Computed values

B3 magnesia; PBE; static dielectric constant 6.0 [measured: MgO (Fm-3m): static permittivity 9.6 (298 K, dc)]
Bi2 S1 Sb2 Se1 Te4, ultrathin sheet; SCAN; ΔH_f -0.17 eV atom⁻¹
Ge1 N4 O2 Si2 Zr1 [P1, #1]; PBEsol; calculated density 3.743 g/cm3; mean nearest-neighbor separation 1.734 Å; unit cell dimension a 5.146 Å; length of lattice vector b 5.505 Å; lattice parameter c 5.508 Å; mean bond length at the Ge site for 4-fold coordination 1.817 Å
indium bismuthide [Immm, #71]; revPBE+D3(BJ) (remark: doubtful: it includes the strain energy of another functional's geometry); ΔH_f 0.01 eV atom⁻¹
Al1 Ga5 In2 [Fmmm, #69]; LDA; N(E) within ~0.4 eV of E_F 0.414 states/eV per atom
fcc iridium (111), 8.9 Å film; BLYP; N(E) within ~0.2 eV of E_F 1.086 states/eV per atom
BiTeCl [P63mc], neutral Cl interstitial, under +1.6% of biaxial strain in the (0001) plane (on the ordered crystal's own axes), 24-atom cell; PBE+D4 (remark: doubtful: the moment doesn't fit the electron count, so bands are partly filled on this k-mesh); net magnetic moment of the simulation cell (spin only) 0.553 μB; maximum local spin moment 0.139 μB
Al4 Ga1 Sb5 [Cm, #8], Hg-on-Al substitution (HgAl) (site 1 of 2), 1 in 12; PBEsol; unit cell dimension a 7.540 Å; length of lattice vector b 21.85 Å; lattice parameter c 4.354 Å; ⟨d_NN⟩ (dopant site, 4-fold coordination) 2.753 Å; relative change in volume per atom 0.697 %
Co1 O4 Sr1 Y1 (100) [I4mm, #107], 9.2 Å film; r2SCAN+rVV10; N(E) within ~0.2 eV of E_F 0.215 states/eV per atom
tungsten phosphide, film with its surfaces parallel to the (100) planes, about 8 Å thick; WC; N(E) within ~0.2 eV of E_F 0.535 states/eV per atom
orthorhombic SrCuO2 (001), 8.0 Å film; PBE; E_surf 0.70 J/m2
Al1 Ga1 N2 [R3m, #160], C-on-N substitution (CN) (next to 1 Al and 3 Ga), 1 in 14; PBE (remark: doubtful: the moment doesn't fit the electron count, so bands are partly filled on this k-mesh); net magnetic moment of the simulation cell (spin only) 0.786 μB; maximum local spin moment 0.162 μB
Ba1 Nb2 O6 Sr1 [Fm-3m, #225], neutral Nb vacancy (VNb), 30-atom cell; PBE; average outward displacement of the defect's nearest neighbors 0.178 Å; maximum change in position of a host atom 0.511 Å
Sn2PtSSe5 [P3m1], As substituting for S, 1 in 4; r2SCAN (remark: doubtful: it includes the strain energy of another functional's geometry); energy of substitution 0.56 eV
Al4 Ba1 (100) [I4/mmm, #139], 9.1 Å film; PBEsol; mean nearest-neighbor separation 2.835 Å; z_max − z_min of the slab's atomic positions 7.016 Å; minimum nearest-neighbour distance 2.647 Å
thallium(I) fluoride-I; PBE; average electron effective mass 0.35 m₀
As4 Ga5 P1 [Cm, #8]; HSE06@PBE; calculated largest gap near E_F 1.475 eV; calculated E_LUMO − E_HOMO 1.475 eV [measured: GaP0.2As0.8 (alloy, F-43m): band gap 1.67 eV (polycrystal, 1e+17 carriers per cm³, 300 K, direct, electroreflectance)]
C4 Si3 Sn1 [P3m1, #156]; HSE06@PBE; calculated largest gap near E_F 1.945 eV; calculated E_LUMO − E_HOMO 1.945 eV
Mg1 O2 Zn1 [R-3m, #166], F-on-O substitution (FO), under -1.5% of biaxial strain in the (0001) plane ({111} on the underlying cubic axes), 1 in 26; PBEsol; calculated largest gap near E_F 2.467 eV; calculated E_LUMO − E_HOMO 0.000 eV [measured: Mg0.5Zn0.5O (alloy): band gap 4.5 eV (film)]
C5 Nb3 W3 [Cm, #8]; PBEsol; mean bond length at the Nb site for 5-fold coordination 2.193 Å
tetragonal germanium arsenide (100), 13.1 Å film; PBE; mean nearest-neighbor separation 2.517 Å; z_max − z_min of the slab's atomic positions 11.08 Å; minimum nearest-neighbour distance 2.501 Å
Mo1 S1 Se1, Cl-on-Se substitution (ClSe) in a sheet, 25% Cl; r2SCAN; vertical distance between the top and bottom atoms 3.304 Å; ⟨d_NN⟩ (dopant site, 3-fold coordination) 2.526 Å; change in the in-plane area per atom 0.847 %
Fe3Ge [Pm-3m], (111) surface, 10.5 Å film; r2SCAN (remark: doubtful: it includes the strain energy of another functional's geometry); E_surf 1.76 J/m2
Fe1 Pt1 Si2 (001) [P21, #4], 4.7 Å film; PBE (remark: doubtful); E_vac − E_CBM 4.94 eV
Ni2AlAs [Pmn21], (100) surface, 3.5 Å film; PBE; calculated band gap 0.00 eV
HZO (010) [P21/m, #11], 7.1 Å film; HSE06@PBE; E_vac − E_CBM 1.62 eV
Cu2 In1 O4 Sc1 (010) [C2/m, #12], 8.1 Å film; PBEsol; E_vac − E_CBM 3.61 eV
hcp elemental silver (11-20), 7.3 Å film; rev-vdW-DF2; work function φ 4.57 eV [measured: Ag (Fm-3m): work function 4.7 eV (photoelectric)]
Ta2W3Mo [Cmm2], (010) surface, 9.1 Å film; optB88-vdW; N(E) within ~0.2 eV of E_F 0.732 states/eV per atom
TiNb [Pm-3m]; PBE; calculated density 6.728 g/cm3; mean nearest-neighbor separation 2.826 Å; mean bond length at the Nb site for 8-fold coordination 2.826 Å; mean bond length at the Ti site for 8-fold coordination 2.826 Å
In1 O3 Sc1 [R3c, #161]; PBE; elastic modulus C33 221.1 GPa; elastic modulus C44 67.46 GPa; ν_H 0.315; longitudinal wave velocity of the polycrystalline aggregate 6.797 km/s; shear sound speed (polycrystalline) 3.531 km/s; Debye temperature from elastic constants 505.1 K
Nb2 S1 Se3 [P3m1, #156], N-on-S substitution (NS), 1 in 4; MACE-MPA-0 (machine-learned potential) (remark: doubtful: it includes the strain energy of another functional's geometry); energy of substitution 1.51 eV